(Li, Ti)-codoped w-GaN with Li on 8.33% and Ti on 16.7% of cation sites, fully relaxed, one Ga36Ti8Li4N48 SQS, uniform switching through the layered hexagonal (P6_3/mmc) structure
functional: HSE06 on r2SCAN+rVV10 geometries
remark: not checked against measurements
energy barrier to polarisation reversal, ΔEb: 294.7 meV per formula unit

polar orthorhombic (Pca21) HfO2 with Ce on 12.5% of the cation sites, (001) film at 0% biaxial strain, one quasi-random Hf28Ce4O64 cell, uniform polarization reversal with oxygen crossing the cation planes, through Pbcm
functional: r²SCAN
remark: not checked against measurements
energy barrier to polarisation reversal, ΔEb: 177.2 meV per formula unit
relative energy of the reversed state (initial state = 0, dopants not redistributed): -0.3 meV per formula unit
switched charge density along c divided by two (Ps): 72.7 μC/cm2

polar orthorhombic (Pca21) HfO2 with Y on 12.5% of the cation sites and compensating vacancies on 3.12% of the O sites, with the dopants filling adjacent cation planes in turn, normal to the polar phase's b axis, stress-free, Hf28Y4O62 cell, lowest unconstrained path found for polarization reversal in 32 formula units
functional: r²SCAN
remark: not checked against measurements
energy barrier to polarisation reversal, ΔEb: 44.3 meV per formula unit

(Mg, Zr)-codoped w-AlN with Mg on 16.7% and Zr on 16.7% of cation sites, biaxially strained (+2%) (0001) film, single Al32Mg8Zr8N48 SQS, coherent polarization reversal through the layered hexagonal phase
functional: r²SCAN
remark: not checked against measurements
energy barrier to polarisation reversal, ΔEb: 149.1 meV per formula unit
relative energy of the reversed state (initial state = 0, dopants not redistributed): -5.7 meV per formula unit
switched charge density along c divided by two (Ps): 102.5 μC/cm2

polar Pca2₁ HfO2 with cation-site fractions of 3.12% Al and 3.12% P, zero external stress, single Hf30AlPO64 SQS cell, lowest-lying free (unconstrained) switching path found, 32-f.u. cell
functional: DFT-LDA
remark: not checked against measurements; a more distorted form of the stress-free polar phase is lower
energy barrier to polarisation reversal, ΔEb: 23.9 meV per formula unit

polar Pca2₁ Hf0.5Zr0.5O2 with cation-site fractions of 6.25% Ca and 12.5% Ta, zero stress, single Hf13Zr13Ta4Ca2O64 SQS, homogeneous polarization switching via the tetragonal phase
functional: HSE06 on r2SCAN+rVV10 geometries
remark: not checked against measurements; the tetragonal structure is distorted
energy barrier to polarisation reversal, ΔEb: 47.6 meV per formula unit

polar o-Hf0.5Zr0.5O2 co-doped with cation-site Y (3.12%) and anion-site F (1.56%), zero external stress, single Zr16Hf15YO63F SQS cell, lowest-lying free (unconstrained) switching path found, 32-f.u. cell
functional: HSE06 on r2SCAN+rVV10 geometries
remark: not checked against measurements
energy barrier to polarisation reversal, ΔEb: 65.3 meV per formula unit

polar Pca2₁ HfO2 containing Nd on 6.25% of cation sites together with compensating O-site vacancies on 1.56% of O sites, biaxially strained (+2%) (111) film, single Hf30Nd2O63 SQS, coherent polarization reversal by exchange of the polar and nonpolar spacer layers
functional: HSE06 on r2SCAN+rVV10 geometries
remark: not checked against measurements; may be too low, as this method's own top may lie elsewhere; another path to the same state is lower
energy barrier to polarisation reversal, ΔEb: 36.5 meV per formula unit

polar Pca2₁ HfO2 with cation-site fractions of 6.25% Al and 3.12% W, stress-free, one SQS (Hf29Al2WO64), homogeneous switching, polar layers become spacers and spacers become polar
functional: r2SCAN+rVV10
remark: not checked against measurements
energy barrier to polarisation reversal, ΔEb: 44.4 meV per formula unit
relative energy of the reversed state (initial state = 0, dopants not redistributed): 10.4 meV per formula unit
switched charge density along c divided by two (Ps): 45.8 μC/cm2

N-substituted o-HfO2 (Pca2₁, polar) with N on 3.12% of anion sites and compensating vacancies on 1.56% of O sites, (111) film at +2% biaxial strain, Hf32O61N2 cell, lowest unconstrained path found for polarization reversal in 32 formula units
functional: r²SCAN
remark: not checked against measurements
energy barrier to polarisation reversal, ΔEb: 33.8 meV per formula unit

polar orthorhombic (Pca21) HfO2 with Er on 6.25% of the cation sites and compensating vacancies on 1.56% of the O sites, (001) film at -2% biaxial strain, one quasi-random Hf30Er2O63 cell, uniform polarization reversal through the tetragonal structure
functional: GGA-PBEsol
remark: not checked against measurements
energy barrier to polarisation reversal, ΔEb: 57.6 meV per formula unit
relative energy of the reversed state (initial state = 0, dopants not redistributed): 16.6 meV per formula unit
switched charge density along c divided by two (Ps): 55.0 μC/cm2

polar Pca2₁ HfO2 containing Ba on 6.25% of cation sites together with compensating O-site vacancies on 3.12% of O sites, uniform cation-plane-crossing switching path through Pbcm (oxygen crosses), (111) film, ε_biax = -2%, one quasirandom Hf30Ba2O62 cell
functional: GGA-PBEsol
remark: not checked against measurements
energy barrier to polarisation reversal, ΔEb: 121.1 meV per formula unit
relative energy of the reversed state (initial state = 0, dopants not redistributed): -3.9 meV per formula unit
switched charge density along c divided by two (Ps): 59.4 μC/cm2

w-ZnO:Be with Be at 25% of cation sites, (0001) film, equibiaxial strain -1%, one SQS realization (Zn36Be12O48), lowest unconstrained path found for polarization switching in 48 f.u.
functional: HSE06 on r2SCAN+rVV10 geometries
remark: not checked against measurements
energy barrier to polarisation reversal, ΔEb: 33.0 meV per formula unit

polar orthorhombic (Pca21) HfO2 with Sc on 6.25% of the cation sites and Mo on 3.12% of the cation sites, stress-free, one quasi-random Hf29Sc2MoO64 cell, uniform polarization reversal with oxygen crossing the cation planes, through Pbcm
functional: r²SCAN
remark: not checked against measurements
energy barrier to polarisation reversal, ΔEb: 174.9 meV per formula unit
relative energy of the reversed state (initial state = 0, dopants not redistributed): 2.3 meV per formula unit
switched charge density along c divided by two (Ps): 70.1 μC/cm2

polar Pca2₁ HfO2 containing Sr on 6.25% of cation sites together with compensating O-site vacancies on 3.12% of O sites, uniform cation-plane-crossing switching path through Pbcm (oxygen crosses), (001) film, ε_biax = 0%, one quasirandom Hf30Sr2O62 cell
functional: r²SCAN
remark: not checked against measurements
energy barrier to polarisation reversal, ΔEb: 154.6 meV per formula unit
relative energy of the reversed state (initial state = 0, dopants not redistributed): 0.0 meV per formula unit
switched charge density along c divided by two (Ps): 64.4 μC/cm2

polar Pca2₁ HfO2 containing Tb on 12.5% of cation sites together with compensating O-site vacancies on 3.12% of O sites, zero stress, single Hf28Tb4O62 SQS, homogeneous polarization switching via the tetragonal phase
functional: r²SCAN
remark: not checked against measurements
energy barrier to polarisation reversal, ΔEb: 44.1 meV per formula unit
relative energy of the reversed state (initial state = 0, dopants not redistributed): 38.6 meV per formula unit
switched charge density along c divided by two (Ps): 36.3 μC/cm2